optB88-vdW on rev-vdW-DF2 geometries gives an ordered monolayer of the carboxylic acid C13H10O2 (R-COOH → RCOO* + ½ H2, R = biphenyl-4-yl) on clean Au(111) single-crystal surface (surface density 3.43 molecules per nm², 1 in each cell) (remark: this kind of calculation missed its lab check; such changes were mostly too negative; noisy by about 0.05 eV; without the herringbone reconstruction) a work function shift relative to the uncoated surface of -0.61 eV.
r²SCAN+rVV10//rev-vdW-DF2 gives the reaction Rh(acac)(cod)* → Rh(acac)* + cod* on Rh(211) precovered with 4.5 Si per nm² (1.78 nm² cell, acac: acetylacetonate, cod: 1,5-cyclooctadiene) (remark: the same calculation in rev-vdW-DF2 missed its lab check on clean surfaces' barriers; the clean surface was searched harder than the layer; DFT didn't follow the whole path; the slab's lower magnetic state isn't used; it binds differently on the clean surface) a TS energy shift, covered minus clean surface, gas-referenced of 0.76 eV.
ωB97X-D3(BJ) gives gaseous GeH(OCH3)3 an electric dipole moment of 1.61 D.
RPBE//rev-vdW-DF2 predicts that *SiIOCH(CH₃)₂ → *SiOCH(CH₃)₂ + *I on the Si/Ti-terminated Ti₅Si₃(0001) facet (remark: not checked against measurements; the program warned about an electronic state) has a ΔE_rxn (species adsorbed separately) of -0.73 eV.
PBEsol + Landauer transport predicts that Ag at the Σ5 (310)[001] symmetric tilt grain boundary in bcc W (substituting for W, 1.26 solute atoms per nm²) (remark: the same calculation in r2SCAN missed its lab check on pure metals' clean boundaries; may not be converged) has a solute contribution to the specific grain boundary resistance of 0.21 fΩ m², an AR of 1.24 fΩ m², an average probability of electron reflection of 54.1 % and an area-normalized Landauer conductance of 0.4370 ×10¹⁵ S/m².
ωB97M-V//ωB97X-D3(BJ) gives the gas-phase dissociation MgCp(NEt2)⁻ → MgCp⁻ + NEt2 (remark: not checked against measurements; the ion is at best metastable) a dissociation energy at 0 K of 1.83 eV.
r²SCAN molecular dynamics predicts that a recoiling Te atom in Sb2Te3 (tetradymite structure, bonded to 6 Sb, 140-atom cell at 0 K, at r2SCAN+rVV10's lattice, kicked along [0.07 -1 0.93 0.13], 47° from pointing at a bonded neighbour, on a line that passes 1.9 Å from the Te atom 4.0 Å ahead, one trajectory after a recoil of 13.1 eV) has a recoil atom kinetic energy after 80.19 fs of 3.22 eV, a recoil atom kinetic energy after 120 fs of 0.09 eV, a recoil atom kinetic energy after 176.9 fs of 0.37 eV, a recoil atom kinetic energy after 266.9 fs of 0.51 eV, a recoil atom kinetic energy after 394.4 fs of 0.13 eV and a recoil atom kinetic energy after 589.4 fs of 0.22 eV.
DD-RSH-CAM predicts that interstitial Fe in Zn4SeS3 (P-43m) (an ordered alloy) (remark: a lower state may be missing; less sure for a partly filled d or f shell; this method missed its lab check) has a (+2/+1) defect level above the top of the valence band of 2.45 eV and a (+2/+1) defect level below the bottom of the conduction band of 1.25 eV.
LAK on r²SCAN geometries predicts that a Ga atom (bonded to 4 O; 3.79 Å from the defect) at an O vacancy (charge +2; the missing O was bonded to 2 Ga and 1 Zn; nearest metals Zn at 2.2 Å, Ga at 2.7 Å, Ga at 3.3 Å, Ga at 3.5 Å and Zn at 3.5 Å) in amorphous Ga-Zn oxide (Ga:Zn = 2:1) (remark: such values missed their lab check; a learned potential made the glass) has a C_Q(⁷¹Ga) of 22.2 MHz.
rev-vdW-DF2 gives an ordered monolayer of the sulfonic acid C18H38O3S (R-SO3H → RSO3* + ½ H2, R = octadecyl) on clean TiN(100) (surface density 3.74 molecules per nm², 1 in each cell) (remark: this kind of calculation missed its lab check; such changes were mostly too negative) a work function shift relative to the uncoated surface of 1.06 eV.
PBEsol ΔSCF on r²SCAN+rVV10 geometries gives a surface Hf atom (bonded to 4 O and 2 F, and to F of the adsorbate; 1.1 Å below the adsorbate-free surface's top heavy atom) beside reacted hexafluoroacetylacetone (enol) (split into C5HF6O2 (on Hf) and H (on O)) on fluorinated monoclinic HfO2(001), with 7.6 bridging F per nm² (coverage 0.95 per nm²) (remark: its lab check passed, but had no case like this; one of several forms of this termination; the surface is metastable, as it has a lower form; its calibration, in a metal, may not carry over; other products may be lower; less sure for a transition metal in a compound) a BE(Hf 4f7/2) relative to E_vac of the surface prior to adsorption (single-line experimental calibration) of 22.32 eV.
r²SCAN+rVV10 gives a free-standing (100) film of 6 cation layers cut from polar orthorhombic (Pca21) HfO2 (polar axis c, 1×2 cell, bare, doped with 1 Ta for Hf and 1 N for O per 51 Å² cell, dopants in the second cation layer) (remark: not checked against measurements; the doped film is only metastable; the k-mesh can miss a band edge) an ionization potential (IP) at the face nearest the dopants of 7.55 eV, an IE (face away from the dopants) of 7.67 eV, an electron affinity (EA) at the face closest to the dopants of 3.56 eV, an electron affinity E_ea of the film face away from the dopants of 3.68 eV and a computed VBM–CBM gap (counting any surface states) of 3.99 eV.